Simulation summary

monoclinic HfO2 (-111) surface after fluorination (18.3 × 10¹⁴ F atoms/cm²), surface Hf atom (bonded to 4 O and 4 F; 2.4 Å below the adsorbate-free surface's top heavy atom; one of 3 alike) beside intact adsorbed SiMe3(NMe2), adsorbate coverage of 0.76 per nm² by r2SCAN on r2SCAN+rVV10 geometries (remark: the surface is metastable, as it has a lower form; a bond of the surface opens) → ground-state QTAIM charge of Hf 2.73 e, Hf Bader charge (core-hole state, incl. hole charge) 2.91 e, range (max − min) of Hf 4f7/2 shifts over like atoms in the initial-state approximation 0.26 eV
SiO2 (amorphous, 4.1 surface OH per nm²), Hf atom (bonded to 4 Br, and to 2 O of the surface) of intact adsorbed HfBr4, adsorbate coverage of 0.69 per nm² by r2SCAN on r2SCAN+rVV10 geometries (remark: one small patch, and a learned potential made the glass; the surface is metastable, as it has a lower form) → ground-state QTAIM charge of Hf 2.31 e, Hf Bader charge (core-hole state, incl. hole charge) 2.24 e, adsorbate's uptake of Bader electrons in response to core ionisation (overstates the charge transfer) 0.16